- Li-La-Tl compound LiLaTl (P-6m2, #187), (10-11) surface plane: r2SCAN (remark: on the Li side of (10−11), next to La and Li) CH$_{4}$ dissociation barrier relative to the adsorbed molecule at the r2SCAN level 1.14 eV, r2SCAN activation energy for CH$_{4}$ dissociation from the gas phase 1.02 eV, E$_{ads}$(dissociated CH$_{4}$, adjacent fragments, r2SCAN) 0.08 eV, r2SCAN transition-state energy for CH$_{4}$ dissociation 1.02 eV
- monoclinic Cu$_{2}$GeS$_{3}$ (Cc, #9), (010) surface plane: r2SCAN (remark: on (010), C next to Ge, H to S) CH$_{4}$ dissociation barrier relative to the adsorbed molecule at the r2SCAN level 1.75 eV, r2SCAN activation energy for CH$_{4}$ dissociation from the gas phase 1.671 eV, E$_{ads}$(dissociated CH$_{4}$, adjacent fragments, r2SCAN) -0.03 eV, r2SCAN transition-state energy for CH$_{4}$ dissociation 1.67 eV